Computed values

Crystal & System & Method & Remark & Result \\
\hline
amorphous ZnSnO3 network & reaction Sn-O + HF → Sn-F + H-O of one molecule with one Sn-O bond, final state for a typical Sn–O bond (1.96 Å), Sn coordinated by 5 O, leaving O coordinated by 1 Sn and 2 Zn, angles to the bond 110° and 112° & r2SCAN+rVV10 & a learned potential made the glass; other bonds change too; the molecule falls apart with no barrier; the attacked bond doesn't fully break & Bader charge of the attacked Sn 2.59 e; Bader charge of the leaving O -1.28 e; Bader charge of the molecule's F -0.77 e; Bader charge of the transferred H 0.62 e \\
amorphous SnO2 network & reaction Sn-O + HBr → Sn-Br + H-O of one molecule with one Sn-O bond, before the molecule arrives at one representative 2.05 Å Sn–O bond, attacked Sn coordinated by 6 O, leaving O by 3 Sn at 102° and 130° to that bond & r2SCAN+rVV10 & a learned potential made the glass & Bader charge of the attacked Sn 2.55 e; Bader charge of the leaving O -1.29 e \\